DFT results

crystal & space group & system & theory & remark & result \\
\hline
CuMgCa & Pbcm & - & r²SCAN & without LO-TO splitting & highest optical phonon frequency at Γ 291 cm^-1 \\
PtRhYSi$_2$ & P4/nmm & - & r2SCAN+SOC & - & density of states within about 0.4 eV of the Fermi energy 0.326 states/eV per atom \\
Nb2Tl5S4Cl9 & Immm & - & r²SCAN & - & a-axis length 7.048 angstrom; length of lattice vector b 9.607 angstrom; unit cell dimension c 15.78 angstrom \\
AlGa$_3$P$_3$Sb & Amm2 & - & r²SCAN & - & a-axis length 3.981 angstrom; length of lattice vector b 7.978 angstrom; unit cell dimension c 11.28 angstrom \\
Pt$_4$Rh$_4$Ru & - & (100)-oriented slab, ca. 8 Å thick, in the ordered crystal's own setting & HISS & - & calculated E$_g$ 0.0 eV \\
UCa$_3$O$_6$ & R-3 & neutral H interstitial, 40-atom host supercell, chemical potentials taken from the elemental phases & TM & doubtful: it includes the strain energy of another functional's geometry & ΔE$_f$ 0.3 eV \\
MgZrN2 & I41/amd & (101) surface, 8.0 Å film & TM & - & E$_{vac}$ − E$_{VBM}$ 4.4 eV \\
Al$_2$S$_3$ & I4$_1$md & neutral S vacancy (2-fold site), 40-atom supercell & HSE06 & - & average outward breathing displacement of the defect's nearest neighbours -0.308 angstrom; maximum change in position of a host atom 0.350 angstrom \\